First-principles data

With harmonic transition-state theory on optB88-vdW//rev-vdW-DF2, we obtain for TaF₅* dissociation into TaF₄* and F* on Si-terminated TaSi₂(101̄2) with 17.7 preadsorbed Ta atoms per nm² (1.53 nm² cell) (remark: the same calculation in rev-vdW-DF2 missed its lab check on clean surfaces' barriers; an adsorbed state may be short-lived; the layer has a lower arrangement that the search missed; the surface itself rearranges; a lower path, on which other bonds change too, may exist; may be too fast, as any rise to the separated fragments isn't counted) a log10 k_f(200 °C) in s⁻¹ of 7.1, a log10 k_f(300 °C) in s⁻¹ of 8.0 and a log10 k_f(400 °C) in s⁻¹ of 8.7.
Calculations on C-doped GaP (F-43m, 7.7×10²⁰ cm⁻³, 3.12% of Ga sites substituted) (periodic array of neutral dopants, at the undoped r2SCAN lattice, no spin-orbit coupling) with LAK on r2SCAN geometries (remark: not checked against measurements) yield a doping-induced valence band edge shift (aligned at the host cores) of -0.024 eV, an unfolded weight at the valence band edge E_v of 96 %, a percentage contribution of carbon to the valence band maximum (VBM) of 0.4 % and a valence band edge spin splitting (minority minus majority) of 0.010 eV.
With RPBE//r2SCAN+rVV10, we obtain for the reaction O-H* + Sn(NMe2)4 → O-Sn(NMe2)3* + HNMe2 (first ligand exchange) on Si(100)-(2×1):OH,H with one OH and one H per dimer and the OH groups aligned along one side of the row (1.18 nm² cell) (remark: not checked against measurements) a ΔE_ads before reaction (negative if bound) of 0.24 eV, an energy of reaction between isolated reactants and isolated products of -0.52 eV, a reaction energy from separated reactants to adsorbed products, before desorption of 0.09 eV and a desorption energy of the gas-phase product of -0.61 eV.
With transition-state theory on RPBE with r2SCAN+rVV10's prefactor, we obtain for an individual Y atom on the (100) surface of Cu (remark: the same calculation in r2SCAN+rVV10 missed its lab check on barriers) a per-path rate constant for hopping in the lowest-barrier direction at 25 °C of 5.2e+07 s⁻¹, a per-path rate constant for hopping in the lowest-barrier direction at 100 °C of 4.2e+08 s⁻¹, a per-path rate constant for hopping in the lowest-barrier direction at 250 °C of 4.7e+09 s⁻¹ and a per-path rate constant for hopping in the lowest-barrier direction at 400 °C of 1.8e+10 s⁻¹.
Calculations on O bound to the Ni vacancy in cubic nickel silicide NiSi₂ (space group Fm3̄m) (O next to 2 Si, including the vacancy's formation, O taken from H2O with release of H2, removed Ni referred to the pure element) with r2SCAN (remark: not checked against measurements) yield a solution energy without ZPE correction of 2.88 eV and an E_sol (with ZPE) of 2.67 eV.
Calculations on GaN in the NaCl (B1) structure containing 12.5% beryllium and 12.5% germanium on the metal sites (stress-free, one quasi-random Ga36Be6Ge6N48 cell) with r2SCAN+rVV10 (remark: this method missed its lab check) yield an energy above the wurtzite phase of 865.5 meV per formula unit.
Calculations on the band of the symmetric C-H stretch of CH3 bonded to N (2 modes per cell) at the reacting site after the step SiMe3(NMe2) → SiMe3* + NMe2* on bare (010)-oriented β-Ga₂O₃ surface (1.4 nm² cell) with PBEsol (remark: such values missed their lab check in r2SCAN+rVV10; the product may have lower forms) yield an intensity-weighted ⟨ν̃_harm⟩ of 2921 cm⁻¹.
With DD-PBE0 on HSE06 geometries, we obtain for a substitutional Ta impurity at the Zr site paired with a H interstitial in monoclinic ZrO₂ (space group P2₁/c) (charge +1, spin 1/2, about C1 symmetry, nucleus: Ta with 7 O at 2.06 to 2.20 Å and 1 H at 2.36 Å, part of the defect and with the most spin) (remark: this charge is never the stable one) a net unpaired spin inside the atomic Voronoi polyhedron of 0.645 electrons.
Calculations on a Si atom (bonded to 4 O at 1.60 to 1.64 Å; 5.2 Å from the defect's centre; 3.5 Å into the amorphous SiO2 from the interface) at interstitial H (charge +1; at the interface) in a stack of nitrided SiO2 on 4H-SiC(11-20) with r2SCAN ΔSCF on HSE06 geometries (remark: atoms' shifts narrowly missed their lab check; one small model of the interface; the frozen core made Si's shifts 12% too large in test molecules) yield a XPS binding-energy shift of Si 2p from the same atom's defect-free value of 0.35 eV.
Calculations on a substitutional As impurity at the P site paired with a vacancy on the P sublattice in zinc blende GaP (space group F4̄3m) (in the lowest form on its migration path) with r2SCAN (remark: not checked against measurements) yield a lowest eigenvalue of the elastic dipole tensor in charge state +1, with the Fermi level at the VBM (positive for lattice expansion) of -7.1 eV, a middle of the three eigenvalues of the elastic dipole P, charge state q = +1, Fermi level pinned at the VBM, P > 0 for expansion of 1.4 eV and a P_max(q = +1, E_F = E_VBM), largest eigenvalue of the elastic dipole tensor (positive = expansion) of 2.9 eV.
With harmonic transition-state theory on rev-vdW-DF2, we obtain for COH* → OH* + C* on the (101) facet of θ-CuAl₂, Al/Cu-terminated (remark: this method missed its lab check on barriers) a log10 k_f(200 °C) in s⁻¹ of 11.7, a log10 k_f(300 °C) in s⁻¹ of 12.0 and a log10 k_f(400 °C) in s⁻¹ of 12.2.
Calculations on Sn on Ga's site next to a vacancy of Ga in zinc-blende GaAs (space group F-43m) (charge 0, spin 1, about Cs symmetry, nucleus: As with 3 Ga at 2.44 to 2.46 Å, 3.71 Å from the atom with the most spin, mean of 2 alike) with r2SCAN on HSE06 geometries (remark: probably depends on the cell's size; rough, as it's sensitive to the k-mesh) yield a quadrupole coupling constant e²qQ/h of ⁷⁵As of 29.8 MHz.